Computed values

Q: What does r²SCAN+rVV10 give for fcc Co(111) grown on hexagonal Si₃N₄(0001)?
A: The closest atomic contact across the interface is 1.93 Å and the dipole-induced potential shift at the interface is -0.22 eV.